[r2SCAN+rVV10] BaMgMnTe3 [Cmcm]: average electron effective mass = 0.57 m0
[r²SCAN] Ti2Nb10InSn3 [Pmmm]: absolute value of the spin moment μS at the Ti site (SOC included) = 0.50 μB